VTe3 (P21/m) / r²SCAN+rVV10 / average atomic basin volume of vanadium from Bader analysis 11.8 Å3 / average atomic basin volume of tellurium from Bader analysis 33.3 Å3
intermetallic CePtBi (F-43m) / r²SCAN+rVV10 / average atomic basin volume of cerium from Bader analysis 21.6 Å3 / average atomic basin volume of platinum from Bader analysis 26.6 Å3 / average atomic basin volume of bismuth from Bader analysis 31.5 Å3
gallium neptunium chloride Ga2NpCl6 (P4_2/mnm) / r²SCAN+U / average atomic basin volume of gallium from Bader analysis 24.3 Å3 / average atomic basin volume of neptunium from Bader analysis 18.6 Å3 / average atomic basin volume of chlorine from Bader analysis 34.8 Å3
nickel platinum nitride Ni3PtN (Pm-3m) / r²SCAN / average atomic basin volume of nickel from Bader analysis 9.2 Å3 / average atomic basin volume of platinum from Bader analysis 18.4 Å3 / average atomic basin volume of nitrogen from Bader analysis 7.6 Å3
AgAu5Ga2 (Immm) / r²SCAN / average atomic basin volume of silver from Bader analysis 17.1 Å3 / average atomic basin volume of gold from Bader analysis 19.1 Å3 / average atomic basin volume of gallium from Bader analysis 13.3 Å3
zirconium iridium silicide Zr4Ir7Si6 (Im-3m) / r²SCAN / average atomic basin volume of zirconium from Bader analysis 12.4 Å3 / average atomic basin volume of iridium from Bader analysis 19.7 Å3 / average atomic basin volume of silicon from Bader analysis 12.4 Å3
intermetallic Ni14RhAu (Amm2) / r²SCAN / average atomic basin volume of nickel from Bader analysis 10.8 Å3 / average atomic basin volume of rhodium from Bader analysis 14.1 Å3 / average atomic basin volume of gold from Bader analysis 15.9 Å3
intermetallic MgAg5Ga2 (I4/mmm) / r²SCAN / average atomic basin volume of magnesium from Bader analysis 6.0 Å3 / average atomic basin volume of silver from Bader analysis 19.2 Å3 / average atomic basin volume of gallium from Bader analysis 17.5 Å3
lanthanum indium germanide La2InGe2 (P4/mbm) / r²SCAN / average atomic basin volume of lanthanum from Bader analysis 24.1 Å3 / average atomic basin volume of indium from Bader analysis 30.5 Å3 / average atomic basin volume of germanium from Bader analysis 27.1 Å3
platinum bismuth telluride Pt2BiTe (P-3m1) / r²SCAN+rVV10 / average atomic basin volume of platinum from Bader analysis 21.0 Å3 / average atomic basin volume of bismuth from Bader analysis 20.9 Å3 / average atomic basin volume of tellurium from Bader analysis 31.1 Å3
AcS4SbTl2 (Imma) / r²SCAN+rVV10 / average atomic basin volume of thallium from Bader analysis 30.4 Å3 / average atomic basin volume of actinium from Bader analysis 24.7 Å3 / average atomic basin volume of antimony from Bader analysis 21.5 Å3 / average atomic basin volume of sulfur from Bader analysis 29.2 Å3
C2GeSiTa4 (P-6m2) / r²SCAN / average atomic basin volume of tantalum from Bader analysis 12.8 Å3 / average atomic basin volume of germanium from Bader analysis 19.2 Å3 / average atomic basin volume of silicon from Bader analysis 18.1 Å3 / average atomic basin volume of carbon from Bader analysis 11.4 Å3
calcium silver arsenide CaAgAs (Pnma) / r²SCAN / average atomic basin volume of calcium from Bader analysis 13.9 Å3 / average atomic basin volume of silver from Bader analysis 21.4 Å3 / average atomic basin volume of arsenic from Bader analysis 29.0 Å3
La3NiC4 (C2/m) / r²SCAN / average atomic basin volume of lanthanum from Bader analysis 22.4 Å3 / average atomic basin volume of nickel from Bader analysis 16.1 Å3 / average atomic basin volume of carbon from Bader analysis 13.7 Å3
potassium beryllium phosphide KBeP (C2/m) / r²SCAN / average atomic basin volume of potassium from Bader analysis 22.1 Å3 / average atomic basin volume of beryllium from Bader analysis 2.7 Å3 / average atomic basin volume of phosphorus from Bader analysis 43.2 Å3
intermetallic EuMnBi2 (I4/mmm) / r²SCAN+rVV10 / average atomic basin volume of europium from Bader analysis 21.9 Å3 / average atomic basin volume of manganese from Bader analysis 17.2 Å3 / average atomic basin volume of bismuth from Bader analysis 37.0 Å3
C3NO4Sc8 (R-3m) / r²SCAN / average atomic basin volume of scandium from Bader analysis 9.1 Å3 / average atomic basin volume of carbon from Bader analysis 15.8 Å3 / average atomic basin volume of oxygen from Bader analysis 13.3 Å3 / average atomic basin volume of nitrogen from Bader analysis 14.3 Å3
C30H22N2S6 (P-1) / r²SCAN+rVV10 / average atomic basin volume of carbon from Bader analysis 9.9 Å3 / average atomic basin volume of hydrogen from Bader analysis 6.3 Å3 / average atomic basin volume of nitrogen from Bader analysis 10.4 Å3 / average atomic basin volume of sulfur from Bader analysis 27.1 Å3
Ti2Mo (C2/m) / r²SCAN / average atomic basin volume of titanium from Bader analysis 12.6 Å3 / average atomic basin volume of molybdenum from Bader analysis 23.9 Å3
intermetallic Zr3PdAu2Al3 (P-62m) / r²SCAN / average atomic basin volume of zirconium from Bader analysis 14.6 Å3 / average atomic basin volume of palladium from Bader analysis 29.7 Å3 / average atomic basin volume of gold from Bader analysis 30.5 Å3 / average atomic basin volume of aluminum from Bader analysis 9.9 Å3
intermetallic Ca2Mg2Al15 (R-3m) / r²SCAN / average atomic basin volume of calcium from Bader analysis 14.9 Å3 / average atomic basin volume of magnesium from Bader analysis 6.6 Å3 / average atomic basin volume of aluminum from Bader analysis 20.9 Å3
CsZnMoF6 (Imma) / r²SCAN+U / average atomic basin volume of cesium from Bader analysis 38.8 Å3 / average atomic basin volume of zinc from Bader analysis 8.4 Å3 / average atomic basin volume of molybdenum from Bader analysis 12.9 Å3 / average atomic basin volume of fluorine from Bader analysis 15.1 Å3
intermetallic V3Ir2Pt (Imma) / r²SCAN / average atomic basin volume of vanadium from Bader analysis 9.3 Å3 / average atomic basin volume of iridium from Bader analysis 18.3 Å3 / average atomic basin volume of platinum from Bader analysis 18.4 Å3
intermetallic Y2ZrAg (P4/mmm) / r²SCAN / average atomic basin volume of yttrium from Bader analysis 19.1 Å3 / average atomic basin volume of zirconium from Bader analysis 34.7 Å3 / average atomic basin volume of silver from Bader analysis 29.6 Å3
epsilon-Fe2O3 / r²SCAN+U / average atomic basin volume of iron from Bader analysis 8.1 Å3 / average atomic basin volume of oxygen from Bader analysis 12.4 Å3
KNaTeO3·3H2O (P31c) / r²SCAN / average atomic basin volume of potassium from Bader analysis 18.9 Å3 / average atomic basin volume of sodium from Bader analysis 8.5 Å3 / average atomic basin volume of hydrogen from Bader analysis 1.6 Å3 / average atomic basin volume of tellurium from Bader analysis 21.8 Å3 / average atomic basin volume of oxygen from Bader analysis 17.3 Å3
intermetallic La5Co19 (R-3m) / r²SCAN / average atomic basin volume of lanthanum from Bader analysis 19.8 Å3 / average atomic basin volume of cobalt from Bader analysis 14.0 Å3
lithium neptunium oxide Li5NpO6 (C2/m) / r²SCAN / average atomic basin volume of lithium from Bader analysis 3.0 Å3 / average atomic basin volume of neptunium from Bader analysis 12.8 Å3 / average atomic basin volume of oxygen from Bader analysis 14.3 Å3
RhCu2Zn4 (Cmmm) / r²SCAN / average atomic basin volume of rhodium from Bader analysis 17.7 Å3 / average atomic basin volume of copper from Bader analysis 12.9 Å3 / average atomic basin volume of zinc from Bader analysis 13.6 Å3
Fe2VGa (P4/mmm) / r²SCAN / average atomic basin volume of iron from Bader analysis 12.8 Å3 / average atomic basin volume of vanadium from Bader analysis 9.8 Å3 / average atomic basin volume of gallium from Bader analysis 12.9 Å3
yttrium silver germanide Y2AgGe2 (P4/mbm) / r²SCAN / average atomic basin volume of yttrium from Bader analysis 16.4 Å3 / average atomic basin volume of silver from Bader analysis 25.6 Å3 / average atomic basin volume of germanium from Bader analysis 25.0 Å3
VNi7Sb2As2 (I4/mmm) / r²SCAN / average atomic basin volume of vanadium from Bader analysis 9.3 Å3 / average atomic basin volume of nickel from Bader analysis 12.4 Å3 / average atomic basin volume of antimony from Bader analysis 22.0 Å3 / average atomic basin volume of arsenic from Bader analysis 20.6 Å3